Formula & Symmetry & Functional & Result \\
\hline
ordered Sr₀.₅Ca₀.₅TiN₂ & P4mm & PBEsol & mean atomic volume 14 Å3/atom \\
LiCu₃TiS₄ & P4̄3m & PET-MAD-S 1.6 (machine-learned potential) & min. optical phonon freq. at Γ (imag. as negative) 80.10 cm⁻¹ \\